First-principles data

rev-vdW-DF2 run on the reaction TiCl4* → TiCl3* + Cl* on Si-terminated C54-TiSi2(111) precovered with 8.8 CH3 per nm², 1.36 nm² cell (remark: the surface itself rearranges; may include a further rebuilding of the surface) finished: Ti-Cl distance in the transition state (breaking bond) = 3.06 Å, magnitude of the transition state's imaginary frequency (rigid slab) = 108 cm-1, net Bader charge on the adsorbate in the transition state = -0.71 e, zero-point correction to the forward barrier = -0.02 eV